DFT results

Within r²SCAN+rVV10, an F atom (bonded to C, and to Hf of the surface) of intact adsorbed hexafluorobutadiene on fluorinated monoclinic HfO$_{2}$($\bar{1}$11) surface (18.3 F/nm²) (at a coverage of 0.76/nm²) (remark: the surface is metastable, as it has a lower form) is found to have a bond length F-C of 1.39 Å, a bond length F-Hf (to the surface) of 2.71 Å and a height above the adsorbate-free surface's top heavy atom of 0.4 Å.
Within r²SCAN+rVV10, an F atom (in C2H2F3O2; bonded to C; one of 3 alike) of reacted CF3COOH (turned into C2H2F3O2 (with H from the slab, on Si)) on Si(111) slab with every first-layer Si singly terminated by H (at a coverage of 0.87/nm²) (remark: other products may be lower) is found to have a bond length F-C of 1.34 Å and a height above the adsorbate-free surface's top heavy atom of 3.5 Å.